r2SCAN gives Zr2Pd2GaSb (I-42d) a phonon cut-off frequency ν_max of 230 cm-1, a highest longitudinal-optic mode frequency at the Brillouin zone centre of 230 cm-1, an average phonon frequency of 156 cm-1, a T_D derived from the average phonon frequency of 300 K, a widest gap in the phonon density of states of 0 cm-1 and a zero-point energy (ZPE) of 29.1 meV per atom.
r2SCAN predicts that K2PbO3 (P63/mcm) has a phonon cut-off frequency ν_max of 482 cm-1, an average phonon frequency of 245 cm-1, a T_D derived from the average phonon frequency of 469 K, a widest gap in the phonon density of states of 33 cm-1, a zero-point energy (ZPE) of 45.5 meV per atom and a specific heat capacity at constant volume c_V (T = 298 K) of 0.392 kJ/(kg K).
r2SCAN+U+rVV10 gives C₁₀H₁₆CoO₁₀ (P1̄) a phonon cut-off frequency ν_max of 3598 cm-1, a highest longitudinal-optic mode frequency at the Brillouin zone centre of 3597 cm-1, an average phonon frequency of 1099 cm-1, a T_D derived from the average phonon frequency of 2109 K, a widest gap in the phonon density of states of 1323 cm-1 and a zero-point energy (ZPE) of 204.4 meV per atom.
r2SCAN+U predicts that GdCu3Fe4O12 (Im-3) has a phonon cut-off frequency ν_max of 639 cm-1, a highest longitudinal-optic mode frequency at the Brillouin zone centre of 606 cm-1, an average phonon frequency of 361 cm-1, a T_D derived from the average phonon frequency of 693 K, a widest gap in the phonon density of states of 14 cm-1 and a zero-point energy (ZPE) of 67.2 meV per atom.
r2SCAN+U gives Co(VO)₂(PO₄)₂ (P2₁/c) a phonon cut-off frequency ν_max of 1218 cm-1, a highest longitudinal-optic mode frequency at the Brillouin zone centre of 1218 cm-1, an average phonon frequency of 481 cm-1, a T_D derived from the average phonon frequency of 923 K, a widest gap in the phonon density of states of 149 cm-1 and a zero-point energy (ZPE) of 89.5 meV per atom.
r2SCAN gives the titanium platinum aluminum antimonide Ti₂Pt₂AlSb (I4̄2d) a phonon cut-off frequency ν_max of 341 cm-1, an average phonon frequency of 195 cm-1, a T_D derived from the average phonon frequency of 375 K, a widest gap in the phonon density of states of 18 cm-1, a zero-point energy (ZPE) of 36.3 meV per atom and a specific heat capacity at constant volume c_V (T = 298 K) of 0.217 kJ/(kg K).
r2SCAN+U predicts that MnHfSb₂O₈ (Cmmm) has a phonon cut-off frequency ν_max of 832 cm-1, a highest longitudinal-optic mode frequency at the Brillouin zone centre of 802 cm-1, an average phonon frequency of 373 cm-1, a T_D derived from the average phonon frequency of 715 K, a widest gap in the phonon density of states of 0 cm-1 and a zero-point energy (ZPE) of 69.3 meV per atom.
r2SCAN+rVV10 predicts that ordered BaTe₀.₂₅Se₀.₂₅S₀.₅ (P2/m) has a phonon cut-off frequency ν_max of 231 cm-1, a highest longitudinal-optic mode frequency at the Brillouin zone centre of 231 cm-1, an average phonon frequency of 109 cm-1, a T_D derived from the average phonon frequency of 210 K, a widest gap in the phonon density of states of 0 cm-1 and a zero-point energy (ZPE) of 20.4 meV per atom.
r2SCAN predicts that Chevrel-phase Mo₃S₄ has a phonon cut-off frequency ν_max of 407 cm-1, an average phonon frequency of 249 cm-1, a T_D derived from the average phonon frequency of 477 K, a widest gap in the phonon density of states of 27 cm-1, a zero-point energy (ZPE) of 46.2 meV per atom and a specific heat capacity at constant volume c_V (T = 298 K) of 0.367 kJ/(kg K).
r2SCAN predicts that Ag2AlBSe4 (I-4) has a phonon cut-off frequency ν_max of 562 cm-1, a highest longitudinal-optic mode frequency at the Brillouin zone centre of 554 cm-1, an average phonon frequency of 202 cm-1, a T_D derived from the average phonon frequency of 388 K, a widest gap in the phonon density of states of 155 cm-1 and a zero-point energy (ZPE) of 37.6 meV per atom.
r2SCAN+U predicts that Ba4NiO6 (R-3c) has a phonon cut-off frequency ν_max of 507 cm-1, a highest longitudinal-optic mode frequency at the Brillouin zone centre of 505 cm-1, an average phonon frequency of 251 cm-1, a T_D derived from the average phonon frequency of 481 K, a widest gap in the phonon density of states of 10 cm-1 and a zero-point energy (ZPE) of 46.7 meV per atom.
r2SCAN+rVV10 predicts that ordered CdSn₀.₅Si₀.₅As₂ (I4̄2m) (remark: may be too low, without LO-TO splitting) has a phonon cut-off frequency ν_max of 400 cm-1.
r2SCAN+rVV10 gives the cesium gold chloride CsAuCl₄ (C2/c) a phonon cut-off frequency ν_max of 372 cm-1, a highest longitudinal-optic mode frequency at the Brillouin zone centre of 362 cm-1, an average phonon frequency of 146 cm-1, a T_D derived from the average phonon frequency of 280 K, a widest gap in the phonon density of states of 123 cm-1 and a zero-point energy (ZPE) of 27.1 meV per atom.
r2SCAN+U gives the lanthanum molybdenum oxide LaMoO₄ (Cmcm) a phonon cut-off frequency ν_max of 897 cm-1, an average phonon frequency of 335 cm-1, a T_D derived from the average phonon frequency of 643 K, a widest gap in the phonon density of states of 31 cm-1, a zero-point energy (ZPE) of 62.3 meV per atom and a specific heat capacity at constant volume c_V (T = 298 K) of 0.392 kJ/(kg K).
r2SCAN+U gives BaCaVO(PO₄)₂ (P2₁/c) a phonon cut-off frequency ν_max of 1190 cm-1, a highest longitudinal-optic mode frequency at the Brillouin zone centre of 1189 cm-1, an average phonon frequency of 454 cm-1, a T_D derived from the average phonon frequency of 872 K, a widest gap in the phonon density of states of 253 cm-1 and a zero-point energy (ZPE) of 84.5 meV per atom.
r2SCAN+rVV10 predicts that C₃H₅N₉ (P1̄) has a phonon cut-off frequency ν_max of 3416 cm-1, a highest longitudinal-optic mode frequency at the Brillouin zone centre of 3416 cm-1, an average phonon frequency of 1046 cm-1, a T_D derived from the average phonon frequency of 2007 K, a widest gap in the phonon density of states of 1272 cm-1 and a zero-point energy (ZPE) of 194.6 meV per atom.